Calculated properties

| compound | space group | system | theory | result |
|---|---|---|---|---|
| Ca1 Hg1 Sr4 | P4/mmm | - | rev-vdW-DF2 | calculated bandgap 0.00 eV |
| Zn₂SiO₄-II | - | -2% [001] uniaxial strain | rigid-ion Morse (force field) | strain energy 1.040 meV per atom; longitudinal stress in uniaxial tension (+) or compression (−) -1.492 GPa |
| Na2 Se4 Si1 Sr1 | I4̄2m | - | r²SCAN | volume 27.0 Å^3/atom |
| Hf1 Se8 V2 Zr1 | P2/m | at a pressure of 3 GPa | rev-vdW-DF2 | a-axis lattice constant 6.111 Å; lattice constant b 3.534 Å; unit cell dimension c 11.59 Å; mass per unit volume 6.655 g/cm3; mean distance to the closest neighbouring atom 2.573 Å; shortest bond length from Hf to its first coordination sphere 2.631 Å |